First-principles data

## magnesium bismuth antimonide (Mg3BiSb) (P3m1)
r2SCAN+rVV10 results
hole mass (in the ab plane): 1.1 m_e
hole mass (along c): 0.10 m_e

## Eu4B4O11F2 (C2/c)
r²SCAN results
effective density of valence states at 300 K: 3.3e+20 per cm³
distance to the next valence band of its spin: 0.00 eV
distance to the valence top of the other spin: 0.42 eV

## vanadium molybdenum fluoride (VMoF6) (R-3)
r2SCAN+U results
elastic constant (C11): 59.8 GPa
elastic constant (C12): -5.8 GPa
elastic constant (C13): 30.4 GPa
elastic constant (C33): 82.1 GPa
elastic constant (C44): 52.7 GPa
elastic constant (C14): -26.7 GPa

## strontium calcium selenide (Sr5CaSe6) (C2/m)
r2SCAN+rVV10 results
elastic constant (C44): 40.0 GPa
elastic constant (C55): 40.1 GPa
elastic constant (C66): 31.8 GPa
elastic constant (C15): -11.6 GPa
elastic constant (C25): 11.5 GPa
elastic constant (C35): 0.0 GPa

## Ni-Pt compound Ni4Pt5 (I4/mmm)
r²SCAN results
resistivity times mean free path along worst axis: 9.95 ×10⁻¹⁶ Ω m²
spin polarisation of current: 34 %

## ordered CsK0.5Na0.5Se (Ibam)
r2SCAN+SOC results
valence spin splitting: 0.00 meV
valence spin splitting coefficient α: 0.00 eV Å
conduction spin splitting: 0.00 meV
conduction spin splitting coefficient α: 0.00 eV Å

## Dy2O2(CN2) (P-3m1)
r²SCAN results
electrons per atom (filled shells, Dy 5d): 1.2
band centre from the valence band top (filled shells, Dy 5d): -2.91 eV
electrons per atom (filled shells, C 2p): 1.9
band centre from the valence band top (filled shells, C 2p): -4.55 eV
electrons per atom (filled shells, O 2p): 4.9
band centre from the valence band top (filled shells, O 2p): -2.13 eV

## Zr-Ni-Pt-Zn compound ZrNiPtZn (I-4m2)
r²SCAN results
absorption of a small sphere in water (400 to 700 nm): 13 μm²/μm³
absorption of a small sphere in water (700 to 1350 nm): 4.5 μm²/μm³

## CaMnO(BO3) (Pnma)
r2SCAN+U results
other spins edge below the valence band top: 1.54 eV
other spins edge above the conduction band bottom: 1.05 eV

## Nb-Ru-Ir compound Nb4Ru5Ir4 (I4/m)
r²SCAN results
mean Bader charge (Nb): 1.36 e
mean Bader charge (Ru): -0.46 e
mean Bader charge (Ir): -0.78 e

## strontium lanthanum copper oxide (Sr2LaCu4O8) (Cmmm)
r²SCAN results
field gradient Vzz (Sr): 4.00 ×10²¹ V/m²
field gradient's asymmetry (Sr): 0.79
quadrupole coupling size (Sr): 29.5 MHz
highest NQR line (Sr): 4.66 MHz
field gradient Vzz (La): -15.6 ×10²¹ V/m²
field gradient's asymmetry (La): 0.00

## Sr-La-Pd-In compound SrLaPd4In2 (P-6m2)
r²SCAN results
field gradient Vzz (Sr): -5.89 ×10²¹ V/m²
field gradient's asymmetry (Sr): 0.00
quadrupole coupling size (Sr): 43.5 MHz
highest NQR line (Sr): 7.24 MHz
field gradient Vzz (La): -7.44 ×10²¹ V/m²
field gradient's asymmetry (La): 0.00